* Fe adatom on Ta(100): transition-state theory on RPBE with r2SCAN+rVV10's prefactor (remark: the same calculation in r2SCAN+rVV10 missed its lab check on barriers; functionals disagree on its spin) hopping rate per path in the easiest direction at 25 °C 8.7e-09 s⁻¹, hopping rate per path in the easiest direction at 100 °C 0.00013 s⁻¹, hopping rate per path in the easiest direction at 250 °C 7.4 s⁻¹, hopping rate per path in the easiest direction at 400 °C 3200 s⁻¹